First-principles data

## PdRuSi<sub>4</sub> in R-3m, substitutional arsenic impurity at the silicon site (AsSi) (10-fold site), 1 out of 16
LDA results
density of states within about 0.4 eV of the Fermi level: 0.345 states/eV per atom

## CdPbTe<sub>2</sub> in R-3m
LDA results
remark: doubtful: it includes the strain energy of another functional's geometry
energy of formation: -0.29 eV per atom